{"formula": "diamond-structure Si (Fd-3m) in which B replaces 0.781% of the atoms (N_B = 3.9×10²⁰ cm⁻³)", "case": "neutral dopants arranged periodically, fixed undoped r2SCAN cell, without spin-orbit interaction", "xc": "TASK on r2SCAN geometries", "remark": "the same calculation in HSE06 missed its lab check", "hole effective mass from the plasma frequency [m0]": 0.315, "bare plasma frequency ω_p [eV]": 1.30}
{"formula": "diamond-structure Si (Fd-3m) in which In replaces 1.85% of the atoms (N_In = 9.2×10²⁰ cm⁻³)", "case": "neutral dopants arranged periodically, fixed undoped r2SCAN cell, without spin-orbit interaction", "xc": "r2SCAN", "remark": "the same calculation in HSE06 missed its lab check; the mass is rough, as the band is strongly mixed", "hole effective mass from the plasma frequency [m0]": 0.388, "bare plasma frequency ω_p [eV]": 1.81}
{"formula": "F-43m SiGe containing 2.2×10²⁰ cm⁻³ of Al_Si defects (0.926% of Si sites)", "case": "ordered alloy phase, periodic dopants in the neutral charge state, undoped r2SCAN lattice vectors, spin-orbit effects omitted", "xc": "r2SCAN", "remark": "the same calculation in HSE06 missed its lab check", "hole effective mass from the plasma frequency [m0]": 0.292, "bare plasma frequency ω_p [eV]": 1.01}
{"formula": "diamond-structure Si (Fd-3m) in which Ga replaces 0.781% of the atoms (N_Ga = 3.9×10²⁰ cm⁻³)", "case": "neutral dopants arranged periodically, fixed undoped r2SCAN cell, without spin-orbit interaction", "xc": "LAK on r2SCAN geometries", "remark": "the same calculation in HSE06 missed its lab check", "hole effective mass from the plasma frequency [m0]": 0.378, "bare plasma frequency ω_p [eV]": 1.19}
{"formula": "zinc-blende SiC (3C, F-43m) containing 4.5×10²⁰ Al atoms/cm³ in place of 0.926% of the Si atoms", "case": "neutral dopants arranged periodically, fixed undoped r2SCAN cell, without spin-orbit interaction", "xc": "LAK on r2SCAN geometries", "remark": "the same calculation in HSE06 missed its lab check", "hole effective mass from the plasma frequency [m0]": 0.738, "bare plasma frequency ω_p [eV]": 0.915}
{"formula": "1.3×10²¹ cm⁻³ B-doped SiC (polytype 4H, P63mc, Si-site dopant fraction 2.78%)", "case": "neutral dopant in a periodic supercell, hexagonal site with 4 C neighbors, undoped r2SCAN lattice parameters, 3m site symmetry, without SOC", "xc": "LAK on r2SCAN geometries", "remark": "the same calculation in HSE06 missed its lab check; another form is close in energy, and other methods may prefer it", "hole effective mass from the plasma frequency [m0]": 1.05, "bare plasma frequency ω_p [eV]": 1.33}
{"formula": "2H-MoSe2 (P63/mmc) with As on 2.08% of the Se sites (6.7×10²⁰ cm⁻³)", "case": "bulk layered crystal, periodic array of neutral dopants, at the undoped r2SCAN+rVV10 lattice, no spin-orbit coupling", "xc": "r2SCAN on r2SCAN+rVV10 geometries", "remark": "the same calculation in HSE06 missed its lab check; the sampled k-points may miss some valleys", "hole effective mass from the plasma frequency [m0]": 1.04, "bare plasma frequency ω_p [eV]": 0.943}
{"formula": "heavily gallium-doped Si3Ge (P-4m2) with 12.5% germanium-site substitution (1.5×10²¹ cm⁻³)", "case": "ordered alloy phase, periodic dopants in the neutral charge state, undoped r2SCAN lattice vectors, spin-orbit effects omitted", "xc": "TASK on r2SCAN geometries", "remark": "the same calculation in HSE06 missed its lab check", "hole effective mass from the plasma frequency [m0]": 0.343, "bare plasma frequency ω_p [eV]": 2.46}
{"formula": "F-43m SiGe containing 8.7×10²⁰ cm⁻³ of In_Si defects (3.7% of Si sites)", "case": "ordered alloy phase, periodic dopants in the neutral charge state, undoped r2SCAN lattice vectors, spin-orbit effects omitted", "xc": "TASK on r2SCAN geometries", "remark": "the same calculation in HSE06 missed its lab check", "hole effective mass from the plasma frequency [m0]": 0.312, "bare plasma frequency ω_p [eV]": 1.96}
{"formula": "GaN in the P63mc structure containing 9.2×10²⁰ cadmium impurities per cubic centimeter on 2.08% of the gallium lattice positions", "case": "neutral dopants arranged periodically, fixed undoped r2SCAN cell, without spin-orbit interaction", "xc": "LAK on r2SCAN geometries", "remark": "the same calculation in HSE06 missed its lab check; the mass is rough, as the band is strongly mixed", "hole effective mass from the plasma frequency [m0]": 2.08, "bare plasma frequency ω_p [eV]": 0.779}
{"formula": "2H-WS2 (P63/mmc) with P on 1% of the S sites (3.7×10²⁰ cm⁻³)", "case": "bulk layered crystal, periodic array of neutral dopants, at the undoped r2SCAN+rVV10 lattice, no spin-orbit coupling", "xc": "LAK on r2SCAN+rVV10 geometries", "remark": "the same calculation in HSE06 missed its lab check", "hole effective mass from the plasma frequency [m0]": 0.715, "bare plasma frequency ω_p [eV]": 0.842}
{"formula": "diamond-structure Si (Fd-3m) in which B replaces 0.463% of the atoms (N_B = 2.3×10²⁰ cm⁻³)", "case": "neutral dopants arranged periodically, fixed undoped r2SCAN cell, without spin-orbit interaction", "xc": "TASK on r2SCAN geometries", "remark": "the same calculation in HSE06 missed its lab check", "hole effective mass from the plasma frequency [m0]": 0.306, "bare plasma frequency ω_p [eV]": 1.02}
{"formula": "diamond-structure Si (Fd-3m) in which In replaces 0.463% of the atoms (N_In = 2.3×10²⁰ cm⁻³)", "case": "neutral dopants arranged periodically, fixed undoped r2SCAN cell, without spin-orbit interaction", "xc": "LAK on r2SCAN geometries", "remark": "the same calculation in HSE06 missed its lab check; the mass is rough, as the band is strongly mixed", "hole effective mass from the plasma frequency [m0]": 0.406, "bare plasma frequency ω_p [eV]": 0.883}
{"formula": "SiGe (F-43m) with In on 6.25% of the Si sites (1.5×10²¹ cm⁻³)", "case": "ordered alloy, periodic array of neutral dopants, at the undoped r2SCAN lattice, no spin-orbit coupling", "xc": "r2SCAN", "remark": "the same calculation in HSE06 missed its lab check; the mass is rough, as the band is strongly mixed", "hole effective mass from the plasma frequency [m0]": 0.357, "bare plasma frequency ω_p [eV]": 2.38}
{"formula": "heavily boron-doped Si3Ge (P-4m2) with 4.17% silicon-site substitution (1.5×10²¹ cm⁻³)", "case": "ordered alloy, periodic array of neutral dopants, site beside 4 Si, at the undoped r2SCAN lattice, site symmetry -42m, no spin-orbit coupling", "xc": "LAK on r2SCAN geometries", "remark": "the same calculation in HSE06 missed its lab check; another form is close in energy, and other methods may prefer it", "hole effective mass from the plasma frequency [m0]": 0.391, "bare plasma frequency ω_p [eV]": 2.31}
{"formula": "2H-WSe2 (P63/mmc) with V on 2% of the W sites (3.2×10²⁰ cm⁻³)", "case": "bulk layered crystal, periodic array of neutral dopants, at the undoped r2SCAN+rVV10 lattice, no spin-orbit coupling", "xc": "TASK on r2SCAN+rVV10 geometries", "remark": "the same calculation in HSE06 missed its lab check; the sampled k-points may miss some valleys", "hole effective mass from the plasma frequency [m0]": 0.874, "bare plasma frequency ω_p [eV]": 0.713}
{"formula": "2H-MoSe2:P (P63/mmc, [P] = 6.7×10²⁰ cm⁻³, 2.08% of Se sites)", "case": "bulk layered host at its undoped r2SCAN+rVV10 lattice constants, regularly spaced neutral dopants, without spin-orbit effects", "xc": "TASK on r2SCAN+rVV10 geometries", "remark": "the same calculation in HSE06 missed its lab check; the mass is rough, as the band is strongly mixed; the sampled k-points may miss some valleys", "hole effective mass from the plasma frequency [m0]": 0.993, "bare plasma frequency ω_p [eV]": 0.967}
{"formula": "SiGe (F-43m) with Al on 6.25% of the Ge sites (1.5×10²¹ cm⁻³)", "case": "ordered alloy, periodic array of neutral dopants, at the undoped r2SCAN lattice, no spin-orbit coupling", "xc": "LAK on r2SCAN geometries", "remark": "the same calculation in HSE06 missed its lab check", "hole effective mass from the plasma frequency [m0]": 0.371, "bare plasma frequency ω_p [eV]": 2.33}
{"formula": "heavily thallium-doped SiGe (F-43m, 1.5×10²¹ dopant atoms/cm³ on 6.25% of the silicon sites)", "case": "ordered alloy phase, periodic dopants in the neutral charge state, undoped r2SCAN lattice vectors, spin-orbit effects omitted", "xc": "r2SCAN", "remark": "the same calculation in HSE06 missed its lab check; the mass is rough, as the band is strongly mixed", "hole effective mass from the plasma frequency [m0]": 0.358, "bare plasma frequency ω_p [eV]": 2.38}
{"formula": "4H-SiC (P63mc) at a substitutional Al doping level of 3.8×10²⁰/cm³ (0.781% of Si lattice sites)", "case": "neutral dopant in a periodic supercell, hexagonal site with 4 C neighbors, undoped r2SCAN lattice parameters, 3m site symmetry, without SOC", "xc": "TASK on r2SCAN geometries", "remark": "the same calculation in HSE06 missed its lab check; another form is close in energy, and other methods may prefer it", "hole effective mass from the plasma frequency [m0]": 1.18, "bare plasma frequency ω_p [eV]": 0.664}
{"formula": "2H-WS2:Ta (P63/mmc, [Ta] = 5.7×10²⁰ cm⁻³, 3.12% of W sites)", "case": "bulk layered host at its undoped r2SCAN+rVV10 lattice constants, regularly spaced neutral dopants, without spin-orbit effects", "xc": "HSE06 on r2SCAN+rVV10 geometries", "remark": "this method missed its lab check", "hole effective mass from the plasma frequency [m0]": 0.702, "bare plasma frequency ω_p [eV]": 1.06}
{"formula": "4H-SiC (P63mc) with B on 6.25% of the Si sites (3.0×10²¹ cm⁻³)", "case": "periodic array of neutral dopants, site beside 4 C (hexagonal), at the undoped r2SCAN lattice, site symmetry 3m, no spin-orbit coupling", "xc": "r2SCAN", "remark": "the same calculation in HSE06 missed its lab check; another form is close in energy, and other methods may prefer it", "hole effective mass from the plasma frequency [m0]": 1.16, "bare plasma frequency ω_p [eV]": 1.90}
{"formula": "2H-MoS2 (P63/mmc) with As on 6.25% of the S sites (2.3×10²¹ cm⁻³)", "case": "bulk layered crystal, periodic array of neutral dopants, at the undoped r2SCAN+rVV10 lattice, no spin-orbit coupling", "xc": "LAK on r2SCAN+rVV10 geometries", "remark": "the same calculation in HSE06 missed its lab check; the band is ill-defined at some k-points; the mass is rough, as the band is strongly mixed", "hole effective mass from the plasma frequency [m0]": 1.04, "bare plasma frequency ω_p [eV]": 1.75}
{"formula": "Ga-doped Si3Ge (P-4m2, 6.25% of Ge sites substituted, 7.5×10²⁰ cm⁻³)", "case": "ordered alloy phase, periodic dopants in the neutral charge state, undoped r2SCAN lattice vectors, spin-orbit effects omitted", "xc": "TASK on r2SCAN geometries", "remark": "the same calculation in HSE06 missed its lab check", "hole effective mass from the plasma frequency [m0]": 0.317, "bare plasma frequency ω_p [eV]": 1.81}
{"formula": "1.0×10²¹ cm⁻³ Ga-doped SiC (polytype 4H, P63mc, Si-site dopant fraction 2.08%)", "case": "neutral dopant in a periodic supercell, hexagonal site with 4 C neighbors, undoped r2SCAN lattice parameters, 3m site symmetry, without SOC", "xc": "r2SCAN", "remark": "the same calculation in HSE06 missed its lab check; another form is close in energy, and other methods may prefer it", "hole effective mass from the plasma frequency [m0]": 1.21, "bare plasma frequency ω_p [eV]": 1.07}
{"formula": "1.3×10²¹ cm⁻³ Al-doped SiC (polytype 4H, P63mc, Si-site dopant fraction 2.78%)", "case": "neutral dopant in a periodic supercell, hexagonal site with 4 C neighbors, undoped r2SCAN lattice parameters, 3m site symmetry, without SOC", "xc": "HSE06 on r2SCAN geometries", "remark": "this method missed its lab check; another form is close in energy, and other methods may prefer it", "hole effective mass from the plasma frequency [m0]": 1.05, "bare plasma frequency ω_p [eV]": 1.33}
{"formula": "Ga-doped Si3Ge (P-4m2, 3.12% of Ge sites substituted, 3.8×10²⁰ cm⁻³)", "case": "ordered alloy phase, periodic dopants in the neutral charge state, undoped r2SCAN lattice vectors, spin-orbit effects omitted", "xc": "LAK on r2SCAN geometries", "remark": "the same calculation in HSE06 missed its lab check", "hole effective mass from the plasma frequency [m0]": 0.348, "bare plasma frequency ω_p [eV]": 1.22}
{"formula": "In-doped Si3Ge (P-4m2, 6.25% of Ge sites substituted, 7.5×10²⁰ cm⁻³)", "case": "ordered alloy phase, periodic dopants in the neutral charge state, undoped r2SCAN lattice vectors, spin-orbit effects omitted", "xc": "LAK on r2SCAN geometries", "remark": "the same calculation in HSE06 missed its lab check", "hole effective mass from the plasma frequency [m0]": 0.372, "bare plasma frequency ω_p [eV]": 1.67}
{"formula": "Si3Ge (P-4m2) with Ga on 2.08% of the Si sites (7.5×10²⁰ cm⁻³)", "case": "ordered alloy, periodic array of neutral dopants, site beside 2 Si and 2 Ge, at the undoped r2SCAN lattice, site symmetry mm2, no spin-orbit coupling", "xc": "r2SCAN", "remark": "the same calculation in HSE06 missed its lab check; another form is close in energy, and other methods may prefer it", "hole effective mass from the plasma frequency [m0]": 0.346, "bare plasma frequency ω_p [eV]": 1.73}
{"formula": "diamond-structure Si (Fd-3m) in which In replaces 1.56% of the atoms (N_In = 7.7×10²⁰ cm⁻³)", "case": "neutral dopants arranged periodically, fixed undoped r2SCAN cell, without spin-orbit interaction", "xc": "TASK on r2SCAN geometries", "remark": "the same calculation in HSE06 missed its lab check", "hole effective mass from the plasma frequency [m0]": 0.346, "bare plasma frequency ω_p [eV]": 1.76}
{"formula": "2H-WSe2:V (P63/mmc, [V] = 5.0×10²⁰ cm⁻³, 3.12% of W sites)", "case": "bulk layered host at its undoped r2SCAN+rVV10 lattice constants, regularly spaced neutral dopants, without spin-orbit effects", "xc": "LAK on r2SCAN+rVV10 geometries", "remark": "the same calculation in HSE06 missed its lab check; the sampled k-points may miss some valleys", "hole effective mass from the plasma frequency [m0]": 0.889, "bare plasma frequency ω_p [eV]": 0.884}
{"formula": "2H-MoTe2:Nb (P63/mmc, [Nb] = 4.1×10²⁰ cm⁻³, 3.12% of Mo sites)", "case": "bulk layered host at its undoped r2SCAN+rVV10 lattice constants, regularly spaced neutral dopants, without spin-orbit effects", "xc": "r2SCAN on r2SCAN+rVV10 geometries", "remark": "the same calculation in HSE06 missed its lab check; the sampled k-points may miss some valleys", "hole effective mass from the plasma frequency [m0]": 1.36, "bare plasma frequency ω_p [eV]": 0.641}